First-principles data

With optB88-vdW//rev-vdW-DF2, we obtain for the reaction Ni(iPr-dad)2* → Ni(CH3CH(CH3)NCHCHNC(CH3)CH3)(iPr-dad)* + H* on Ni/Si-terminated NiSi(111) precovered with 3.9 Cl per nm² (1.54 nm² cell, iPr-dad: 1,4-diisopropyl-1,4-diazabutadiene) (remark: the same calculation in rev-vdW-DF2 missed its lab check on clean surfaces' barriers; the layer rearranges into a higher form than its reference, and a lower one may exist; the search may have missed a lower arrangement of the layer; any barrier to entering the layer is left out) an energy of the transition state relative to the gas-phase reactant of -1.11 eV. Calculations on an In atom (bonded to 5 O; 3.57 Å from the defect) at an O vacancy holding two H (charge +2; as one H on metal and a hydroxyl; the missing O was bonded to 2 In and 2 Ga; nearest metals Ga at 1.9 Å, Ga at 2.4 Å, In at 2.5 Å, In at 3.0 Å and In at 3.4 Å) in a-InGaZnO (In:Ga:Zn = 2:3:1) with r²SCAN (remark: not checked against measurements; a learned potential made the glass; without the cell's charged background, about 0.2 eV higher per unit of positive charge; with the core hole its sign may differ) yield an initial-state In 1s binding-energy shift (relative to its element's mean in the defect-free film) of 0.33 eV and an initial-state In 1s binding-energy shift (relative to the same atom without the defect) of 0.14 eV.